Calculated properties

AlNiMn (space group I4mm, #107); r2SCAN; formation energy per atom -0.37 eV per atom
MgBaGeO₄ (space group I-4, #82); r2SCAN; formation energy per atom -2.57 eV per atom
Ni₆Sc₂B (space group Fm-3m, #225); r2SCAN; formation energy per atom -0.49 eV per atom
LiF (space group P63/mmc); r2SCAN; formation energy per atom -3.15 eV per atom [measured: LiF (rock-salt, Fm-3m): formation enthalpy -146.3 kcal/mol, or -3.172 eV/atom]